At the r2SCAN-D4/SMD//B3LYP-D4 level, SiH(GeH3)(OH)–GeH3 + H3O⁺(aq) (Si–Ge acid hydrolysis, SiGe cluster model) (3 more waters included explicitly, 1 mol dm⁻³ etchant, proceeds directly with no adduct) (remark: this method missed its lab check; probably too high, as the hydronium must stay beside the bond) shows a reactant-complex free energy at 25 °C, referenced to the free reactants of 25.8 kJ/mol, a first-step Gibbs energy barrier relative to the infinitely separated reactants (Si–O bond making, Si–Ge bond breaking and H transfer, 25 °C) of 132.7 kJ/mol, a relative Gibbs energy ΔG of the intermediate (bond cleaved, incoming group bound to the central atom, 25 °C, separated reactants as zero) of 109.2 kJ/mol and a G(product complex) − G(separated reactants) at 25 °C of -36.2 kJ/mol.

According to RPBE at r2SCAN's lattice, the silicon vacancy paired with hydrogen in an interstitial position in zircon-type ZrSiO4 (charge -3, C1 but nearly Cs symmetry, local vibrational mode: the only one, mainly a stretch of O-H) has a harmonic vibrational frequency of 3245 cm⁻¹.

According to r2SCAN ΔSCF, a Hf atom (bonded to 1 H at 2.01 Å and 5 O at 2.04 to 2.37 Å; bonded to the added H; 2.9 Å into the monoclinic HfO2(001) from the electrode's outer plane) at H on O's site (1.6 Å into the monoclinic HfO2(001) from the electrode's outer plane) in a stack of monoclinic HfO2(001) sandwiched between Ti3AlC(001) electrodes (remark: atoms' shifts narrowly missed their lab check; one small model of the interface; the stack's own moments are left out; a final state screened by an electron from the metal, up to 1 eV under the poorly screened one; the oxide's binding energies are probably too high) has a Fermi-referenced Hf 4f binding energy of the solid minus the vacuum-referenced value for HfF4 gas of -9.01 eV.

At the r2SCAN+rVV10 with PBEsol's Born charges and ε∞ level, BaZrO3 perovskite (2 Er_Zr + 1 O vacancy per 8 f.u.) (lowest-energy arrangement found, fully relaxed cell, space group Pmm2, pseudocubic a ≤ b ≤ c, monodomain at 0 K, strain held fixed) (remark: this method missed its lab check; the cell is polar, so this may be a frozen ferroelectric's response) shows an avg. static dielectric constant κ of 39.7, a static dielectric constant ε_0 in the a direction of 43.3, a b-axis static dielectric constant of 37.3 and a static dielectric constant along c of 38.4.

According to ωB97M-V/C-PCM//B3LYP-D4, the aqueous cleavage of the Si-C bond of Si(CH2SiH3)F2-CH2SiH3 (a cluster model of SiC or SiCO) by HF (3 further explicit waters, etchant at 1 mol/L, associative path) (remark: this method missed its lab check) has a G(product complex) − G(separated reactants) at 25 °C of -53.0 kJ/mol.

According to transition-state theory on RPBE with r2SCAN+rVV10's prefactor, In/W(110), single adatom at a close-packed step (remark: the same calculation in r2SCAN+rVV10 missed its lab check on barriers) has a hop frequency per pathway along the bottom of the step at 25 °C of 6.6e+08 s⁻¹, a hop frequency per pathway along the bottom of the step at 100 °C of 3.3e+09 s⁻¹, a hop frequency per pathway along the bottom of the step at 250 °C of 2e+10 s⁻¹ and a hop frequency per pathway along the bottom of the step at 400 °C of 5.6e+10 s⁻¹.

At the PBEsol on r2SCAN geometries level, Ta migration by the vacancy mechanism in Ti2CN (I41/amd) (an ordered alloy, on Ti's site, paired with a vacancy of Ti) (remark: the same calculation in r2SCAN missed its lab check; diffusion in real samples may be far faster) shows an activation energy for diffusion including the vacancy formation energy relative to bulk titanium of 10.77 eV.

According to RPBE-D3//r2SCAN+rVV10, BCl3 adsorbed on bare amorphous Al2O3 (coverage 0.90 per nm², intact) (remark: not checked against measurements; one small patch, and a learned potential made the glass; at best metastable, as a reacted form is lower in r2SCAN+rVV10; a bond of the surface opens) has an adsorption energy (negative if bound) of -1.74 eV.

At the r2SCAN+rVV10 level, monoclinic Hf0.5Zr0.5O2 (P21/c) with Sr on 3.12% of its metal sites, 1.56% of its O sites vacant as charge compensation and an extra 3.12% vacant without it (fully relaxed, single Zr16Hf15SrO61 SQS) (remark: not checked against measurements) shows a shortest pseudocubic lattice parameter of 5.110 Å, a second-longest pseudocubic lattice parameter of 5.217 Å and a maximum pseudocubic lattice parameter of 5.266 Å.

According to DD-RSH-CAM, a rhodium-for-zinc substitution in zincblende ZnTe (remark: this charge state isn't settled) has a shortest Rh–Te bond length, q = -2 of 2.54 Å and an off-centre displacement of the Rh atom at charge -2 of 0.14 Å.

According to r²SCAN, an In atom (bonded to 5 O; 3.68 Å from the defect) at an O vacancy holding one H (charge -1; as H on metal; the missing O was bonded to 3 Ga; nearest metals Ga at 1.8 Å, Ga at 1.8 Å, Ga at 2.0 Å, Ga at 3.3 Å and Ga at 3.6 Å) in amorphous In-Ga oxide (In:Ga = 1:5) (remark: not checked against measurements; a learned potential made the glass; metals trap two of the electrons, and in HSE06 such forms are almost never as stable as charge +1; without the cell's charged background, about 0.2 eV higher per unit of positive charge; with the core hole its sign may differ) has an In 1s BE shift (initial state only) vs. mean In BE of the defect-free film of 0.07 eV and an In 1s binding energy shift in the initial-state approximation, relative to the same atom without the defect of -0.16 eV.

At the HSE06+D3(BJ)//r2SCAN+rVV10 level, Ru_6 on hydroxylated monoclinic HfO2(-111), terminal OH density 2.3 nm⁻², bridging OH density 2.3 nm⁻² (lowest-energy structure found, unreacted with the surface) (remark: the same calculation in r2SCAN+rVV10 missed its lab check; the intact adatom is only metastable; rests on an intact structure that is metastable against reacting with the surface) shows an energy gain per atom on clustering of isolated adatoms (positive if clustering is favorable) of 1.09 eV.